Simulation summary

[PET-OMat-S+D3(BJ) (machine-learned potential)] La2Al2Se3S in Cm, no. 8: Hill shear modulus = 37.36 GPa, VRH Young's modulus = 93.72 GPa, maximum phonon frequency at Γ (simulation cell) = 332.6 cm^-1, mixing enthalpy with respect to Pm LaAlSe2 and Pm LaAlS2 = 18.44 meV per atom, Poisson's ratio (Hill) = 0.254, polycrystalline longitudinal sound velocity = 4.617 km/s
[HSE03] SbSAt in P2_1/m, no. 11: computed band gap = 1.6 eV
[DFT-LDA] Ag4Cd2InGa intermetallic in Cmmm, no. 65 (remark: doubtful: it includes the strain energy of another functional's geometry): formation energy = 0.0 eV atom⁻¹
[PET-MAD-S 1.6 (machine-learned potential)] In2SbAlP3As in Pm, no. 6: maximum phonon frequency at Γ (simulation cell) = 437.1 cm^-1
[rVV10] CaTc2O8 in P-3m1: bulk elastic modulus = 24 GPa
[PET-MAD-S 1.6 (machine-learned potential)] InAl3P2Sb2 in Amm2: Hill shear modulus = 31.32 GPa, VRH Young's modulus = 80.13 GPa, maximum phonon frequency at Γ (simulation cell) = 371.4 cm^-1, Poisson's ratio (Hill) = 0.279, empirically predicted hardness HV = 4.730 GPa, polycrystalline longitudinal sound velocity = 5.049 km/s
[WC] InGaPSb in R3m, no. 160: average DOS within approximately ±0.2 eV of the Fermi level = 0.142 states/eV per atom
[DFT-LDA] Ti2ZrS4Se2 in P3m1, no. 156, +1% (0001) biaxial strain, out-of-plane dimension fixed: average DOS within approximately ±0.2 eV of the Fermi level = 0.252 states/eV per atom, strain energy Es = 1.728 meV per atom, mean in-plane stress (negative in compression) = 1.585 GPa
[GGA-PBEsol] Cd3Zn3Se5Te in P3m1, no. 156: orientationally averaged effective hole mass (harmonic average) = 0.217 m_0
[LMBJ] Hg6S5Se in C222, no. 21: orientationally averaged effective hole mass (harmonic average) = 0.196 m_0
[GGA-PBEsol] ordered Sc0.8In0.2N in I4/m, no. 87: orientationally averaged effective hole mass (harmonic average) = 0.433 m_0, Hill shear modulus = 141.7 GPa, VRH Young's modulus = 345.5 GPa, elastic tensor component C11 = 379.8 GPa, elastic tensor component C12 = 113.3 GPa
[r²SCAN] CuAgGe2N2O2 in Pm, no. 6: a-axis length = 5.246 Å, lattice parameter b = 3.065 Å, unit-cell parameter c = 6.959 Å, calculated density = 5.605 g/cm^3, average nearest-neighbour interatomic distance = 1.838 Å, conventional-cell β = 94.17 degrees
[r²SCAN] NbAu3 in P63/mmc, on the lattice of NbPd3: average DOS within approximately ±0.2 eV of the Fermi level = 1.002 states/eV per atom
[HSE] vanadium nitride V8N in Fm-3m, no. 225: volume = 12 A^3/atom
[HSE] magnesium cadmium zinc selenide MgCdZn5Se7 in R3m, no. 160: computed Eg^dir = 2.099 eV
[GGA-PBEsol] GaAl5N5Sb in R3: orientationally averaged effective hole mass (harmonic average) = 0.853 m_0, Hill shear modulus = 72.25 GPa, VRH Young's modulus = 185.2 GPa, elastic tensor component C11 = 248.4 GPa, elastic tensor component C12 = 100.9 GPa
[WC] CuCo2Al3 intermetallic in P4/mmm, no. 123: formation energy = -0.5 eV atom⁻¹
[HSE] cesium zirconium chloride Cs2ZrCl6 in P-3m1, no. 164, uniaxial ε_[1-100] = +1.5%, ε⊥ = 0 (remark: without LO-TO splitting): highest Γ-point phonon frequency = 319 cm^-1
[r²SCAN] CuGeSiP3 in Cm, no. 8: computed band gap = 0.0 eV
[r²SCAN] MgScTi intermetallic in P3m1, no. 156, in the MgScZr lattice: average DOS within approximately ±0.2 eV of the Fermi level = 1.062 states/eV per atom, mean Fermi speed = 1.599 10⁵ m/s, Drude ħω_p (rms average over x, y and z) = 2.054 eV, in-plane Drude plasma frequency = 2.387 eV, ωp ∥ c = 1.123 eV, ⟨ρλ⟩ (orientational average) = 23.71 10⁻¹⁶ Ω m²
[TASK] silver bismuth antimonide Ag6BiSb in Pmm2, no. 25: computed band gap = 0.0 eV
[r²SCAN] magnesium selenide MgSe in P3m1, no. 156: calculated density = 3.261 g/cm^3, average nearest-neighbour interatomic distance = 2.574 Å, a-axis length = 4.216 Å, unit-cell parameter c = 20.50 Å, ⟨d⟩ from the Se site to its 4 NNs = 2.575 Å [expt.: MgSe (rock salt, Fm-3m): density = 4.21 g/cm³]
[r²SCAN] CsIrTe2 in R-3m, +0.75% uniaxial strain along [0001]: computed Eg^dir = 1.241 eV
[HSE] CoCu5 intermetallic in Cmmm, no. 65 (remark: without LO-TO splitting): highest Γ-point phonon frequency = 243 cm^-1
[HSE] Hg3SeTe2 in C2: computed band gap = 1.5 eV
[r²SCAN] Zr4CN3 in R-3m, at 6 GPa (remark: without LO-TO splitting): highest Γ-point phonon frequency = 612 cm^-1
[r²SCAN] niobium titanium silicide NbTiSi4 in Amm2, no. 38: average DOS within approximately ±0.2 eV of the Fermi level = 0.395 states/eV per atom, Drude ħω_p (rms average over x, y and z) = 3.957 eV, ⟨ρλ⟩ (orientational average) = 15.52 10⁻¹⁶ Ω m²
[HSE] Ni3Se5O in R3, no. 146 (remark: doubtful: it includes the strain energy of another functional's geometry): mixing enthalpy with respect to P-3m1 NiO2 and P-3m1 NiSe2 = 86.23 meV per atom
[M06-HF] scandium nickel arsenide ScNiAs in F-43m, no. 216, in the ScPdAs lattice: computed Eg^dir = 5.091 eV, max. atomic spin moment ms = 0.000 Bohr magnetons
[LDA+SOC] aluminum telluride AlTe in Fm-3m, no. 225, +1.5% strain applied along the [001] axis: average DOS within approximately ±0.2 eV of the Fermi level = 0.453 states/eV per atom, mean Fermi speed = 9.547 10⁵ m/s
[r²SCAN] Ga5Al2As4Sb3 in R3m, no. 160, -1% (10-10) biaxial strain: unit-cell parameter c = 70.64 Å, calculated density = 5.046 g/cm^3, average nearest-neighbour interatomic distance = 2.492 Å, shortest bond length from Al to its first coordination sphere = 2.444 Å, longest Al bond length in the first coordination shell = 2.652 Å, strain perpendicular to the (10-10) plane = 0.626 %
[HSE] indium gallium aluminum antimonide In2GaAl3Sb6 in C222, no. 21: computed band gap = 1.2 eV